Calculated properties

Formula	System	Functional	Remark	Result
gas-phase protolysis Ti(CH3)2Cp2 + HI → Ti(CH3)2CpI + CpH	-	transition-state theory with Eckart tunneling on r2SCAN-D4//ωB97X-D3(BJ)	the same calculation in ωB97M-V missed its lab check on rates	log₁₀ of the second-order rate constant (cm³ molecule⁻¹ s⁻¹) in the infinite-pressure limit at 100 °C -28.7; log₁₀ of the second-order rate constant (cm³ molecule⁻¹ s⁻¹) in the infinite-pressure limit at 200 °C -25.4; log₁₀ of the second-order rate constant (cm³ molecule⁻¹ s⁻¹) in the infinite-pressure limit at 300 °C -23.3; log₁₀ of the second-order rate constant (cm³ molecule⁻¹ s⁻¹) in the infinite-pressure limit at 400 °C -21.8
homogeneous gas reaction in which SnCl$_{4}$ and SiF$_{4}$ swap ligands to yield SnCl$_{3}$F and SiClF$_{3}$	-	transition-state theory with Eckart tunneling on ωB97M-V//ωB97X-D3(BJ)	not checked against measurements	log₁₀ of the second-order rate constant (cm³ molecule⁻¹ s⁻¹) in the infinite-pressure limit at 100 °C -31.3; log₁₀ of the second-order rate constant (cm³ molecule⁻¹ s⁻¹) in the infinite-pressure limit at 200 °C -27.7; log₁₀ of the second-order rate constant (cm³ molecule⁻¹ s⁻¹) in the infinite-pressure limit at 300 °C -25.2; log₁₀ of the second-order rate constant (cm³ molecule⁻¹ s⁻¹) in the infinite-pressure limit at 400 °C -23.5
the gas-phase protolysis MoH2(O)Cl2 + H2 → MoH3(O)Cl + HCl	-	transition-state theory with Eckart tunneling on ωB97M-V//ωB97X-D3(BJ) (ωB97X-V for some structures)	this method missed its lab check on rates	log₁₀ of the second-order rate constant (cm³ molecule⁻¹ s⁻¹) in the infinite-pressure limit at 100 °C -31.2; log₁₀ of the second-order rate constant (cm³ molecule⁻¹ s⁻¹) in the infinite-pressure limit at 200 °C -27.2; log₁₀ of the second-order rate constant (cm³ molecule⁻¹ s⁻¹) in the infinite-pressure limit at 300 °C -24.6; log₁₀ of the second-order rate constant (cm³ molecule⁻¹ s⁻¹) in the infinite-pressure limit at 400 °C -22.7
homogeneous gas reaction in which AlH$_{2}$F and SiH$_{4}$ swap ligands to yield AlH$_{3}$ and SiH$_{3}$F	-	transition-state theory with Eckart tunneling on PBE0-D3(BJ)//ωB97X-D3(BJ)	not checked against measurements	log₁₀ of the second-order rate constant (cm³ molecule⁻¹ s⁻¹) in the infinite-pressure limit at 100 °C -19.8; log₁₀ of the second-order rate constant (cm³ molecule⁻¹ s⁻¹) in the infinite-pressure limit at 200 °C -18.2; log₁₀ of the second-order rate constant (cm³ molecule⁻¹ s⁻¹) in the infinite-pressure limit at 300 °C -17.2; log₁₀ of the second-order rate constant (cm³ molecule⁻¹ s⁻¹) in the infinite-pressure limit at 400 °C -16.5
protonolysis reaction Sn(CH$_{3}$)$_{4}$(g) + HCOOH(g) → Sn(HCOO)(CH$_{3}$)$_{3}$(g) + CH$_{4}$(g)	-	transition-state theory with Eckart tunneling on PBE0-D3(BJ)//ωB97X-D3(BJ)	the same calculation in ωB97M-V missed its lab check on rates	log₁₀ of the second-order rate constant (cm³ molecule⁻¹ s⁻¹) in the infinite-pressure limit at 100 °C -27.3; log₁₀ of the second-order rate constant (cm³ molecule⁻¹ s⁻¹) in the infinite-pressure limit at 200 °C -24.5; log₁₀ of the second-order rate constant (cm³ molecule⁻¹ s⁻¹) in the infinite-pressure limit at 300 °C -22.7; log₁₀ of the second-order rate constant (cm³ molecule⁻¹ s⁻¹) in the infinite-pressure limit at 400 °C -21.3
gas-phase conversion of RhCl(PF3)2 to Rh(SiHCl2)(PF3)2 via silylation by SiH2Cl2 with release of HCl	-	transition-state theory with Eckart tunneling on PBE0-D3(BJ)//ωB97X-D3(BJ)	not checked against measurements; overstated, as the saddle lies below the reactants	log₁₀ of the second-order rate constant (cm³ molecule⁻¹ s⁻¹) in the infinite-pressure limit at 100 °C -12.7
formation of RuH(GeH$_{3}$)(CO)$_{3}$ from Ru(CO)$_{3}$ and GeH$_{4}$ by gas-phase oxidative addition	-	transition-state theory with Eckart tunneling on PW6B95-D3(BJ)//ωB97X-D3(BJ)	the same calculation in ωB97M-V missed its lab check on rates; in ωB97M-V at 300 °C it's limited by collisions, so only an upper bound; overstated, as the saddle lies below the reactants; may be far slower at low pressure	log₁₀ of the second-order rate constant (cm³ molecule⁻¹ s⁻¹) in the infinite-pressure limit at 100 °C -9.5; log₁₀ of the second-order rate constant (cm³ molecule⁻¹ s⁻¹) in the infinite-pressure limit at 200 °C -9.5; log₁₀ of the second-order rate constant (cm³ molecule⁻¹ s⁻¹) in the infinite-pressure limit at 300 °C -9.4; log₁₀ of the second-order rate constant (cm³ molecule⁻¹ s⁻¹) in the infinite-pressure limit at 400 °C -9.4
the gas-phase reaction Hf(CH3)2Cp2 + SiCl(OSiH3)3 → Hf(CH3)Cp2Cl + Si(CH3)(OSiH3)3	second reactant: a molecular model of a chloride; surface modeled: silica	transition-state theory with Eckart tunneling on PBE0-D3(BJ)//ωB97X-D3(BJ)	not checked against measurements; part of the path wasn't followed, so the barrier may be higher	log₁₀ of the second-order rate constant (cm³ molecule⁻¹ s⁻¹) in the infinite-pressure limit at 100 °C -32.5; log₁₀ of the second-order rate constant (cm³ molecule⁻¹ s⁻¹) in the infinite-pressure limit at 200 °C -29.4; log₁₀ of the second-order rate constant (cm³ molecule⁻¹ s⁻¹) in the infinite-pressure limit at 300 °C -27.4; log₁₀ of the second-order rate constant (cm³ molecule⁻¹ s⁻¹) in the infinite-pressure limit at 400 °C -25.9
gas-phase reaction of AlH(CH$_{3}$)$_{2}$ with (CH$_{3}$)$_{3}$CNH$_{2}$ to form Al((CH$_{3}$)$_{3}$CNH)(CH$_{3}$)$_{2}$ by proton transfer and H$_{2}$ elimination	-	transition-state theory with Eckart tunneling on r2SCAN-D4//ωB97X-D3(BJ)	the same calculation in ωB97M-V missed its lab check on rates	log₁₀ of the second-order rate constant (cm³ molecule⁻¹ s⁻¹) in the infinite-pressure limit at 100 °C -12.9; log₁₀ of the second-order rate constant (cm³ molecule⁻¹ s⁻¹) in the infinite-pressure limit at 200 °C -13.4; log₁₀ of the second-order rate constant (cm³ molecule⁻¹ s⁻¹) in the infinite-pressure limit at 300 °C -13.7; log₁₀ of the second-order rate constant (cm³ molecule⁻¹ s⁻¹) in the infinite-pressure limit at 400 °C -13.8
the gas-phase ligand exchange MoH3Cl2 + SiH4 → MoH4Cl + SiH3Cl	-	transition-state theory with Eckart tunneling on PBE0-D3(BJ)//ωB97X-D3(BJ)	not checked against measurements; a lower saddle may exist	log₁₀ of the second-order rate constant (cm³ molecule⁻¹ s⁻¹) in the infinite-pressure limit at 100 °C -20.9; log₁₀ of the second-order rate constant (cm³ molecule⁻¹ s⁻¹) in the infinite-pressure limit at 200 °C -19.3; log₁₀ of the second-order rate constant (cm³ molecule⁻¹ s⁻¹) in the infinite-pressure limit at 300 °C -18.2; log₁₀ of the second-order rate constant (cm³ molecule⁻¹ s⁻¹) in the infinite-pressure limit at 400 °C -17.4
the gas-phase protolysis AlH(CH3)2 + PH3 → Al(CH3)2(PH2) + H2	-	transition-state theory with Eckart tunneling on CCSD(T)//ωB97X-D3(BJ)	the same calculation in ωB97M-V missed its lab check on rates	log₁₀ of the second-order rate constant (cm³ molecule⁻¹ s⁻¹) in the infinite-pressure limit at 100 °C -23.5; log₁₀ of the second-order rate constant (cm³ molecule⁻¹ s⁻¹) in the infinite-pressure limit at 200 °C -21.5; log₁₀ of the second-order rate constant (cm³ molecule⁻¹ s⁻¹) in the infinite-pressure limit at 300 °C -20.1; log₁₀ of the second-order rate constant (cm³ molecule⁻¹ s⁻¹) in the infinite-pressure limit at 400 °C -19.0
Zr(N(CH$_{3}$)$_{2}$)3(SiH$_{3}$) + SiH$_{3}$N(CH$_{3}$)$_{2}$ product channel of the gas-phase Zr(N(CH$_{3}$)$_{2}$)4 + Si$_{2}$H$_{6}$ reaction	-	transition-state theory with Eckart tunneling on PW6B95-D3(BJ)//ωB97X-D3(BJ)	not checked against measurements	log₁₀ of the second-order rate constant (cm³ molecule⁻¹ s⁻¹) in the infinite-pressure limit at 100 °C -21.2; log₁₀ of the second-order rate constant (cm³ molecule⁻¹ s⁻¹) in the infinite-pressure limit at 200 °C -20.1; log₁₀ of the second-order rate constant (cm³ molecule⁻¹ s⁻¹) in the infinite-pressure limit at 300 °C -19.4; log₁₀ of the second-order rate constant (cm³ molecule⁻¹ s⁻¹) in the infinite-pressure limit at 400 °C -18.8